WN, thin film exposing the (11-20) face, t ≈ 7 Å, outermost W atoms replaced with Mo by vdW-DF-cx → work function 4.17 eV
MoPt, (100) film, about 9 Å thick ({0001} on the underlying hexagonal axes), with Ni for the outermost Mo by DFT-PBE → work function 4.84 eV
PbHgTi4C2 in P-6m2, hexagonal, (11-20) facet, thickness t = 6.3 Å by DFT (r2SCAN) → work function 3.61 eV
face-centered cubic Cu, (0 0 1) facet, thickness t = 10.9 Å by DFT-PBE → work function 4.54 eV [observed: work function 4.59 eV (fcc, single crystal, (001) face)]
CrSb2 in Pnnm, orthorhombic, (0 0 1) facet, thickness t = 6.3 Å by DFT-PBE (remark: not the ground state) → work function 4.12 eV
SrCu2O3 in Cmmm, (100) surface, 5.9 Å film by DFT (r2SCAN) → work function 3.97 eV
Sn2PdAu in P-3m1, trigonal, (11-20) facet, thickness t = 4.2 Å by DFT-PBE → work function 4.16 eV
beta-FeB in Pnma, (001) surface, 4.0 Å film by DFT (r2SCAN) → work function 4.71 eV [observed: FeB (Pnma): work function 3.6 eV]